First-principles data

compound, symmetry, system, theory, remark, result
GaN, -, "iridium in an interstitial position (Ir_i), charge +2, spin 1/2, about Cs symmetry, nucleus: Ga with 3 N at 1.86 to 2.08 Å and 1 Ir at 2.33 Å, 2.33 Å from the atom with the most spin, mean of 2 alike", DD-PBE0 on HSE06 geometries, this charge is never the stable one, quadrupole coupling eQVzz/h of ⁶⁹Ga 62.1 MHz; net spin on the atom (in its Voronoi cell) 0.000 electrons
a-InGaZnO (In:Ga:Zn = 10:1:1), -, "O atom (bonded to 2 In and 1 Zn; to 3 In and 1 Zn without the defect; 3.34 Å from the defect) at an O vacancy (charge +2; the missing O was bonded to 2 In and 1 Zn; nearest metals In at 2.4 Å, Zn at 2.5 Å, In at 2.6 Å, In at 3.3 Å and In at 3.6 Å)", LAK on r2SCAN geometries, such values missed their lab check; a learned potential made the glass; the structure isn't a minimum in HSE06; includes a lasting rearrangement of the glass, quadrupole coupling C_Q of ¹⁷O 3.46 MHz
bulk LaCl3, P63/m, etch reaction LaCl3(s) + 2 PEt3(g) → LaCl3(PEt3)2(g), r2SCAN+rVV10, -, overall reaction energy per atom removed 1.13 eV
pristine Mo(110), -, "Ti atom (bonded to 4 I, and to 4 Mo of the surface) of intact adsorbed TiI4, coverage 0.89 per nm²", r2SCAN ΔSCF on r2SCAN+rVV10 geometries, "its lab check passed, but had no case like this; partly dissociated, with a bond stretched by over 18%; its calibration, in a metal, may not carry over; at best metastable, as a reacted form is lower; less sure for a transition metal in a compound", "core-level Ti 2p3/2 binding energy (from the Fermi level, calibrated to one measured line) 453.84 eV"
interstitial O near the interfaces of the HfO2/SiO2 stack on Si(001), -, "0.6 Å into the Si from interface 1, the upper (001) face of Si against SiO2, bonded to 2 Si at charge 0, Fermi level at the VBM of Si, against O2 molecules", HSE06 hybrid DFT, one site in one model; the defect moves or rebonds away from this site; not converged with the cell's size; not checked against measurements, formation energy (charge 0) -4.43 eV
second transition state for Si-N bond cleavage in the silicon nitride cluster model SiF3-N(SiH3)2 by H3PO4 in water, -, "4 further explicit waters, etchant at 1 mol/L, associative path; at this point: H transfer", ωB97M-V/SMD//B3LYP-D4, -, Si-N Wiberg bond order (bond to the leaving group) 0.61; intrinsic atomic orbital charge on the central Si 1.97 e; intrinsic atomic orbital charge on the leaving N -1.21 e
"H on RuAl(100), Al-terminated and precovered with 13.6 H adatoms/nm²", -, 1.61 nm² cell, r2SCAN+rVV10//rev-vdW-DF2, the same calculation in rev-vdW-DF2 missed its lab check on clean surfaces, formation energy (against H2(g)) -0.18 eV
surface step CH2* + O* → CH* + OH* on the (100) face of iridium, -, -, harmonic transition-state theory on rev-vdW-DF2, this method missed its lab check on barriers; a lower minimum lies just before the saddle, "log10 of the forward rate constant in s⁻¹ (200 °C, per site at unit coverages) 8.3; log10 of the forward rate constant in s⁻¹ (300 °C, per site at unit coverages) 9.1; log10 of the forward rate constant in s⁻¹ (400 °C, per site at unit coverages) 9.6"
single Ru adatom on bare rutile TiO2(110), -, unreacted with the surface, r2SCAN+rVV10, this method missed its lab check; the intact adatom is only metastable; depends on the slab's thickness, binding energy against the free atom (positive if bound) 2.57 eV
Ti_Si near the interface of SiO2 with the polar (0001) and (000-1) faces of 4H-SiC, -, "1.3 Å into the amorphous SiO2 from interface 2, the C face, (000-1), of 4H-SiC against SiO2, at a site bonded to 1 C + 3 O", HSE06 hybrid DFT, one site in one model; one charge is only metastable; this method missed its lab check, vertical level above valence band of 4H-SiC (charge -1 to 0) 2.66 eV; relaxation energy after the vertical transition (charge -1 to 0) 0.84 eV; mass-weighted displacement ΔQ between the charge states (0/-1) 2.4 amu^½ Å
the gas-phase dissociation SeCl(NHtBu)⁺ → Se(NHtBu)⁺ + Cl, -, -, ωB97M-V//ωB97X-D3(BJ), not checked against measurements; the ion is at best metastable, dissociation energy at 0 K 2.22 eV
(111)-oriented silicon in which every top surface atom carries one H atom, -, "etch step (*Si)3SiH + NF2(g) → (*Si)3Si• + NHF2(g) (NF2• taking H), 1.15 nm² cell", HSE06-D3(BJ)//r2SCAN+rVV10 with a ωB97M-V cluster correction, not checked against measurements, "adsorption energy before reaction (negative if bound) -0.10 eV; reaction energy (from the separated reactants to the separated products) 0.15 eV; reaction energy (from the separated reactants to the adsorbed products, before desorption) -0.01 eV; desorption energy of the gaseous product 0.16 eV"
amorphous indium zinc oxide with an atomic In:Zn ratio of 1:5, -, "Zn atom (bonded to 3 O and 1 H; to 4 O without the defect; 1.79 Å from the defect) at an O vacancy holding one H (charge +1; as H on metal; the missing O was bonded to 4 Zn; nearest metals Zn at 1.9 Å, Zn at 1.9 Å, Zn at 2.1 Å, Zn at 2.6 Å and Zn at 3.2 Å)", HSE06 on r2SCAN geometries, such values missed their lab check; a learned potential made the glass, quadrupole coupling C_Q of ⁶⁷Zn -23.9 MHz
"β-Si3N4(0001) with 6.0 NH2 and 6.0 NH per nm², after 6.0 exchanges per nm² of NH2 for Cl", -, "one impact of a neutral 50 eV Ar atom, incident along the normal, on a line that passes 0.08 Å from H 0.7 Å above the top and 0.49 Å from N 0.1 Å below the top, slab at 0 K", r2SCAN+rVV10 on r2SCAN geometries, "not checked against measurements; a longer run might end differently; one trajectory, not a mean", "lasting energy change (of the relaxed slab and whatever left it, at rest, over the untouched slab and the free projectile) 10.28 eV"
a-InGaZnO (In:Ga:Zn = 2:3:1), -, "O atom (bonded to 2 In and 1 Ga; 2.71 Å from the defect) at an O vacancy holding one H (charge +1; as H on metal; the missing O was bonded to 1 In, 2 Ga and 1 Zn; nearest metals Ga at 1.8 Å, Zn at 2.2 Å, In at 2.4 Å, Ga at 3.1 Å and Zn at 3.5 Å)", r2SCAN meta-GGA, such values missed their lab check; a learned potential made the glass; includes a lasting rearrangement of the glass, quadrupole coupling C_Q of ¹⁷O 4.95 MHz; field-gradient asymmetry η 0.40
"hafnium-doped cubic-phase SrTiO3 (Pm-3m) (Hf on 3.7% of Ti sites, 6.2×10²⁰ Hf atoms per cm³)", -, "periodic array of neutral dopants, at the undoped r2SCAN lattice, no spin-orbit coupling", r2SCAN meta-GGA, not checked against measurements; forms that distort the whole host were lower, shift on doping of the lowest level into which the conduction band edge splits 0.020 eV; spectral weight of the lowest level into which the conduction band edge splits 89 %; shift on doping of the second-lowest level into which the conduction band edge splits 0.233 eV; spectral weight of the second-lowest level into which the conduction band edge splits 10 %
amorphous In-Ga-Zn oxide (In:Ga:Zn = 2:1:3), -, "O atom (bonded to 1 In, 1 Ga and 1 Zn; 2.83 Å from the defect) at an O vacancy holding two H (charge +2; as one H on metal and a hydroxyl; the missing O was bonded to 2 In and 2 Zn; nearest metals In at 2.1 Å, In at 2.2 Å, Zn at 2.6 Å, Zn at 3.1 Å and Zn at 3.2 Å)", LAK on r2SCAN geometries, such values missed their lab check; a learned potential made the glass, quadrupole coupling C_Q of ¹⁷O 4.63 MHz
HfO2 on In3GaZn2O8 (both amorphous), -, In atom (bonded to 3 O at 2.15 to 2.45 Å; 1.6 Å from the defect's centre; 0.5 Å into the amorphous In3GaZn2O8 from the interface) at an O vacancy (charge 0; 0.7 Å into the amorphous In3GaZn2O8 from the interface) in a stack, HSE06 hybrid DFT, one small model of the interface, intrinsic-atomic-orbital (IAO) charge of In (ground state) 0.57 e
gas-phase dissociative ionization e⁻ + MnCp(CO)(PF3) → Mn(CO)(PF3)⁺ + Cp + 2 e⁻, -, -, B2GP-PLYP-D3(BJ)//ωB97X-D3(BJ), not checked against measurements; a ground state's spin is unsure; spin-contaminated, thermochemical threshold energy at 0 K 10.44 eV
elementary step CH3C(C)NCCHN* → CH3C(C)NC* + HCN* on CoAl(110) (Al/Co termination) precovered with 2.2 I per nm², -, 0.91 nm² cell, rev-vdW-DF2, "this method missed its lab check on clean surfaces' barriers; the barrier may be too high, as the path starts above the reactants' lowest state; the program warned about an electronic state", "activation barrier from the adsorbed reactant 1.41 eV; reverse activation barrier from the separately adsorbed products 1.95 eV; energy of the transition state less that on the clean surface, both relative to the gas 0.10 eV"
interstitial Ga near the interface of amorphous Al2O3 on amorphous InGa3Zn2O8, -, "6.8 Å into the amorphous InGa3Zn2O8 from interface 1, bonded to 4 O at charge +3, bonded to 1 In + 3 O at charge +1", HSE06 hybrid DFT, one site in one model; one charge is only metastable; the glass itself may hold the carrier; not converged with the cell's size; this method missed its lab check, transition level above valence band of amorphous InGa3Zn2O8 (+3/+1) 2.97 eV; transition level below conduction band of amorphous InGa3Zn2O8 (+3/+1) -0.11 eV; transition level above valence band of amorphous Al2O3 (+3/+1) 2.75 eV; transition level below conduction band of amorphous Al2O3 (+3/+1) 2.69 eV
H-terminated Ge(110), -, "reaction Si(SiH3)4(g) + H* → Si(SiH3)3* + SiH4(g) (exchange with a surface group; the two bonds swap partners) at a surface Ge atom, 1.36 nm² cell", ωB97M-V//r2SCAN+rVV10, not checked against measurements, adsorption energy before reaction (negative if bound) -0.45 eV; reaction energy (from the separated reactants to the separated products) -0.56 eV
a-InGaZnO (In:Ga:Zn = 2:1:1), -, "In atom (bonded to 6 O at 2.08 to 2.33 Å), defect-free, quenched sample 8", LAK on r2SCAN geometries, "such values missed their lab check, which had only other elements; a learned potential made the glass; the sign means little, as η is near 1", quadrupole coupling C_Q of ¹¹⁵In -162 MHz
alpha-cristobalite SiO2 (101) surface carrying 4.9 × 10¹⁴ single silanols/cm², -, "band of the torsion of OH bonded to Si (mixed with the torsion of NH2 bonded to N; 3 modes per cell) at the reacting site after the step O-MoCl4* + N2H4 → O-MoCl3(NHNH2)* + HCl (earlier: MoCl5 binds at O-H and loses Cl as HCl), 1.6 nm² cell", rev-vdW-DF2, "not checked against measurements; the product may have lower forms; less sure, as it couples to atoms that were held", "infrared intensity (per cell, field normal to the surface) 46 km/mol"
amorphous HfO2 with 6.7 F per nm², -, "O atom (bonded to H and O, and to Hf of the surface; donating an H bond to F; one of 2 alike) of intact adsorbed H2O2, coverage 0.84 per nm²", r2SCAN on r2SCAN+rVV10 geometries, "one small patch, and a learned potential made the glass; the surface is metastable, as it has a lower form; a bond of the surface opens; less sure, as electrons probably drifted into a level that the hole pulls down", "Bader charge of O (with the core hole, counting its charge) -0.45 e; adsorbate's gain of Bader electrons with the core hole (which overstates the charge transfer) 0.38"
antipolar orthorhombic (Pbca) Hf0.5Zr0.5O2 with Mg on 3.12% of the cation sites and compensating vacancies on 1.56% of the O sites, -, "clamped to the polar phase's (001) plane at +3% biaxial strain, in its own lowest orientation, one quasi-random Zr16Hf15MgO63 cell", GGA-PBEsol, not checked against measurements, energy relative to the polar Pca21 film -25.6 meV per formula unit
O_i near the a-Al2O3/a-In3GaZn2O8 interface, -, "3.4 Å into the amorphous In3GaZn2O8 from interface 2, bonded to 1 In + 1 O + 1 Zn at charge 0, bonded to 1 In + 2 Zn at charge -2", HSE06 hybrid DFT, one site in one model; the glass itself may hold the carrier; the defect moves or rebonds away from this site; not converged with the cell's size; its depth differs with its charge; this method missed its lab check, transition level above valence band of amorphous In3GaZn2O8 (0/-2) 1.39 eV; transition level below conduction band of amorphous In3GaZn2O8 (0/-2) 0.88 eV; transition level above valence band of amorphous Al2O3 (0/-2) 1.87 eV; transition level below conduction band of amorphous Al2O3 (0/-2) 3.56 eV
bare NiAl(110), -, "surface Ni atom (bonded to 6 Al and 3 Ni, and to W of the adsorbate; 0.2 Å below the adsorbate-free surface's top heavy atom) beside intact adsorbed WCl6, coverage 1.08 per nm²", r2SCAN on r2SCAN+rVV10 geometries, "partly dissociated, with a bond stretched by over 18%; may be in another magnetic state; at best metastable, as a reacted form is lower", "Bader charge of Ni (ground state) -1.84 e; Bader charge of Ni (with the core hole, counting its charge) -1.11 e"
"Ti(CH3)Cl3* dissociation to Ti(CH2)Cl3* + H* over Ti-precovered (17.6 nm⁻²), Si-terminated C54-TiSi2(111)", -, 1.36 nm² cell, rev-vdW-DF2, this method missed its lab check on clean surfaces' barriers; the program warned about an electronic state; the clean surface was searched harder than the layer; the clean surface's value is doubtful, "energy of the transition state less that on the clean surface, both relative to the gas -5.00 eV"
"NiCl2 on δ-Ni2Si(100) in the b < a < c setting, Ni-terminated, precovered with N(CH3)2 (3.8 nm⁻²)", -, 1.05 nm² cell, rev-vdW-DF2, "the surface itself rearranges; the layer rearranges into a higher form than its reference, and a lower one may exist", shortest bond from adsorbate Ni to surface Si 2.27 Å; shortest bond from adsorbate Ni to surface Ni 2.49 Å; shortest bond from adsorbate Cl to surface Ni 2.37 Å; longest Ni-Cl bond length within the adsorbate 2.33 Å
α-Al2O3, #167, "zirconium–carbon complex (Zr_Al–C_O), charge 0, spin 1/2, about C1 symmetry, nucleus: O with 4 Al at 1.85 to 2.01 Å, 2.66 Å from the atom with the most spin", HSE06 hybrid DFT, -, net p spin on the atom (in its PAW sphere) 0.025 electrons
amorphous indium zinc oxide with an atomic In:Zn ratio of 1:1, -, "O atom (bonded to 1 In and 3 Zn; 2.57 Å from the defect) at interstitial H (charge -1; as H on metal; nearest metals In at 1.8 Å, In at 1.9 Å, Zn at 2.9 Å, Zn at 3.0 Å and Zn at 3.2 Å)", r2SCAN meta-GGA, "not checked against measurements; a learned potential made the glass; usually not the lowest form at this charge; without the cell's charged background, about 0.2 eV higher per unit of positive charge; with the core hole its sign may differ", initial-state O 1s binding-energy shift (relative to its element's mean in the defect-free film) -0.13 eV; initial-state O 1s binding-energy shift (relative to the same atom without the defect) -0.40 eV